Calculated properties

the intermediate that forms as HF cleaves the Si–O bond of an aqueous Si(GeH$_{3}$)$_{3}$-OH cluster representing SiGe (3 further explicit waters, etchant at 1 mol/L, associative path; at this point: adduct) was studied in ωB97M-V/SMD//B3LYP-D4, where its Si-O Wiberg bond order (bond to the leaving group) equals 0.66, its intrinsic atomic orbital charge on the central Si equals 0.86 e, its intrinsic atomic orbital charge on the leaving O equals -0.86 e and its Si-F Wiberg bond order (new bond) equals 0.35. the fourth transition state in the aqueous cleavage of the Si-O bond of Si(OH)F2-OSi(OH)3 (a cluster model of SiO2) by HO2⁻ (keeping its O-O bond) (3 further explicit waters, etchant at 1 mol/L, associative path; at this point: Si-O breaks) was studied in ωB97M-V/SMD//B3LYP-D4, where its Si-O Wiberg bond order (bond to the leaving group) equals 0.17, its intrinsic atomic orbital charge on the central Si equals 1.92 e and its intrinsic atomic orbital charge on the leaving O equals -0.89 e. the first transition state in the aqueous cleavage of the Si-O bond of Si(OH)3-OH by H3PO4 (4 further explicit waters, etchant at 1 mol/L, associative path; at this point: Si-O forms) was studied in ωB97M-V/SMD//B3LYP-D4, where its Si-O Wiberg bond order (bond to the leaving group) equals 0.68, its intrinsic atomic orbital charge on the central Si equals 1.90 e, its intrinsic atomic orbital charge on the leaving O equals -0.87 e and its Si-O Wiberg bond order (forming bond) equals 0.24. Within ωB97M-V/SMD//B3LYP-D4, the second intermediate in the aqueous cleavage of the Si-O bond of Si(CH3)(OH)2-OSi(OH)3 (a cluster model of a low-k organosilicate) by H3PO4 with H3O⁺ (3 further explicit waters, etchant at 1 mol/L, its parts already together, associative path; at this point: adduct) is found to have a Si-O Wiberg bond order (bond to the leaving group) of 0.36, an intrinsic atomic orbital charge on the central Si of 1.79 e and an intrinsic atomic orbital charge on the leaving O of -0.86 e. the first intermediate in the aqueous cleavage of the Si-O bond of Si(OSi(OH)3)2(OH)-OSi(OH)3 (a cluster model of SiO2) by water (helped by H3PO4) (3 further explicit waters, etchant at 1 mol/L, associative path; at this point: adduct) was studied in ωB97M-V/SMD//B3LYP-D4, where its Si-O Wiberg bond order (bond to the leaving group) equals 0.55, its intrinsic atomic orbital charge on the central Si equals 1.90 e and its intrinsic atomic orbital charge on the leaving O equals -1.00 e. Within ωB97M-V/SMD//B3LYP-D4, the third intermediate in the aqueous cleavage of the Si-O bond of Si(NH2)3-OSiH3 (a cluster model of silicon oxynitride) by HF with H3PO4 (3 further explicit waters, etchant at 1 mol/L, its parts already together, associative path; at this point: adduct) is found to have a Si-O Wiberg bond order (bond to the leaving group) of 0.75, an intrinsic atomic orbital charge on the central Si of 1.90 e, an intrinsic atomic orbital charge on the leaving O of -1.01 e and a Si-F Wiberg bond order (new bond) of 0.63. Within ωB97M-V/SMD//B3LYP-D4, intermediate II of the aqueous-phase hydrolysis of Si–O in SiF$_{3}$–OSiH$_{3}$ (SiO$_{2}$ cluster) (2 further explicit waters, in pure water, associative path; at this point: adduct) is found to have a Si-O Wiberg bond order (bond to the leaving group) of 0.69, an intrinsic atomic orbital charge on the central Si of 2.01 e and an intrinsic atomic orbital charge on the leaving O of -1.03 e. Within ωB97M-V/SMD//B3LYP-D4, the second transition state in the aqueous cleavage of the Si-O bond of Si(OH)-O at a corner of the cube Si8O12, whose other corners bear H (a cluster model of SiO2) by HF (3 further explicit waters, etchant at 1 mol/L, associative path; at this point: Si-O breaks and 2 H transfers) is found to have a Si-O Wiberg bond order (bond to the leaving group) of 0.36, an intrinsic atomic orbital charge on the central Si of 1.93 e and an intrinsic atomic orbital charge on the leaving O of -0.92 e. the first intermediate (INT1) of the SiF$_{3}$-OSiH$_{3}$ + HF$_{2}$⁻ reaction in water (Si–O bond cleavage, cluster model of SiO$_{2}$) (2 further explicit waters, etchant at 1 mol/L, associative path; at this point: adduct) was studied in ωB97M-V/SMD//B3LYP-D4, where its Si-O Wiberg bond order (bond to the leaving group) equals 0.67, its intrinsic atomic orbital charge on the central Si equals 2.05 e and its intrinsic atomic orbital charge on the leaving O equals -1.01 e. Within ωB97M-V/SMD//B3LYP-D4, the second transition state in the aqueous cleavage of the Si-O bond of Si(OH)3-OH by H3PO4 (no further explicit waters, etchant at 1 mol/L, associative path; at this point: Si-O breaks) is found to have a Si-O Wiberg bond order (bond to the leaving group) of 0.10, an intrinsic atomic orbital charge on the central Si of 1.94 e and an intrinsic atomic orbital charge on the leaving O of -0.77 e. Within ωB97M-V/SMD//B3LYP-D4, INT3 of Si-O bond cleavage in the SiF$_{3}$-OSiH$_{3}$ cluster model of SiO$_{2}$ by H$_{3}$PO$_{4}$ in aqueous solution (2 further explicit waters, etchant at 1 mol/L, associative path; at this point: adduct) is found to have a Si-O Wiberg bond order (bond to the leaving group) of 0.41, an intrinsic atomic orbital charge on the central Si of 1.97 e and an intrinsic atomic orbital charge on the leaving O of -0.84 e. Within ωB97M-V/SMD//B3LYP-D4, intermediate II of the aqueous-phase hydrolysis of Si–O in SiF$_{3}$–OSi(OH)$_{3}$ (SiO$_{2}$ cluster) (6 further explicit waters, in pure water, associative path; at this point: adduct) is found to have a Si-O Wiberg bond order (bond to the leaving group) of 0.68, an intrinsic atomic orbital charge on the central Si of 2.00 e and an intrinsic atomic orbital charge on the leaving O of -1.03 e. Within ωB97M-V/SMD//B3LYP-D4, the first transition state in the aqueous cleavage of the Si-O bond of Si(OH)3-OH by water (helped by NH4⁺) (3 further explicit waters, etchant at 1 mol/L, associative path; at this point: Si-O forms and H transfer) is found to have a Si-O Wiberg bond order (bond to the leaving group) of 0.66, an intrinsic atomic orbital charge on the central Si of 1.87 e, an intrinsic atomic orbital charge on the leaving O of -0.89 e and a Si-O Wiberg bond order (forming bond) of 0.43. the third transition state in the aqueous cleavage of the Si-O bond of Si(OH)2-O in the ring Si(OH)2O(SiH2O)4 (a cluster model of SiO2) by HF with H3PO4 (3 further explicit waters, etchant at 1 mol/L, its parts already together, associative path; at this point: Si-O breaks) was studied in ωB97M-V/SMD//B3LYP-D4, where its Si-O Wiberg bond order (bond to the leaving group) equals 0.19, its intrinsic atomic orbital charge on the central Si equals 1.97 e and its intrinsic atomic orbital charge on the leaving O equals -0.87 e. the second transition state in the aqueous cleavage of the Si-O bond of SiF3-OAl(OH)3⁻ (a cluster model of a silicate of Al) by HF (3 further explicit waters, etchant at 1 mol/L, associative path; at this point: 2 H transfers) was studied in ωB97M-V/SMD//B3LYP-D4, where its Si-O Wiberg bond order (bond to the leaving group) equals 0.67, its intrinsic atomic orbital charge on the central Si equals 2.05 e and its intrinsic atomic orbital charge on the leaving O equals -0.98 e. Within ωB97M-V/SMD//B3LYP-D4, the first transition state in the aqueous cleavage of the Si-O bond of Si(CH3)2(OH)-OSi(OH)3 (a cluster model of a low-k organosilicate) by two HF (3 further explicit waters, etchant at 1 mol/L, its parts already together, associative path; at this point: Si-F forms) is found to have a Si-O Wiberg bond order (bond to the leaving group) of 0.73, an intrinsic atomic orbital charge on the central Si of 1.70 e, an intrinsic atomic orbital charge on the leaving O of -1.00 e and a Si-F Wiberg bond order (forming bond) of 0.12.